pair of neutral Sb and Ta atoms in vacuum, head-on impact, CM-frame energies, lowest electronic state obtained; scalar-relativistic Hartree-Fock (remark: not checked against measurements); classical turning point at 300 eV 0.994 Å; classical turning point at 1000 eV 0.742 Å; classical turning point at 3000 eV 0.546 Å
splitting of surface-bound CH3CHCH2 into surface-bound CH3CHCH and one hydrogen adatom on the (001) face of beta-Mo2N terminated by molybdenum and nitrogen; optB88-vdW//rev-vdW-DF2 (remark: not checked against measurements); energy change of the surface reaction, each species adsorbed on its own -0.05 eV
dissociative ionization of gaseous SiH(NiPr2) by electron impact to give SiH, rearranged NiPr2⁺ and 2 outgoing electrons; r2SCAN-D4//ωB97X-D3(BJ) (remark: not checked against measurements); thermochemical onset at 0 K 9.06 eV
Si(100)-(2×1), with one H on each dimer atom, carrying the product of MoO2Br2 → MoOBr2(H)* + O* (with what it took from the surface in brackets), reaction MoHOBr2* + H2 → MoH2Br2(OH)*, 1.18 nm² supercell, gas pressure 10 Pa; transition-state theory on optB88-vdW//r2SCAN+rVV10 (remark: not checked against measurements; a higher saddle may lie on the way; with estimated vibrations); log10 of the rate constant from the adsorbed state in s⁻¹ at 250 °C -5.1
splitting of surface-bound Ta(CH3O)(NH) into surface-bound Ta(CH3O) and NH on the nitrogen-terminated (10-11) face of the epsilon phase of TaN; RPBE//rev-vdW-DF2 (remark: this method puts whole depositions too far uphill); energy change of the surface reaction, each species adsorbed on its own 0.28 eV
gas-phase reaction La(NMe2)3 + NH3 → La(NH2)(NMe2)2 + HNMe2; ωB97M-V//PBE0-D3(BJ) in PySCF (remark: not checked against measurements); reaction enthalpy change, ΔH_rxn (298 K) -1.5 kJ/mol
Y-doped wurtzite Ga0.75Sc0.25N with Y on 2.08% of cation sites, unstressed, disorder represented by a single Ga35Sc12YN48 quasirandom cell; r2SCAN+rVV10 (remark: not checked against measurements); thickness-mode electromechanical coupling coefficient kt² 8.0 %
amorphous TiN with one Ti atom replaced by Re, site-averaged; DFT (r2SCAN) (remark: not checked against measurements; a learned potential made the glass; sites were chosen for an easy hop of the host's atom); vacancy binding energy, E_b, with a neighbouring Ti vacancy (positive if attractive) -0.01 eV; barrier to jump into a neighbouring Ti vacancy 1.51 eV; excess activation energy of vacancy-mediated hopping over Ti's own (hop barrier difference less vacancy binding) 0.37 eV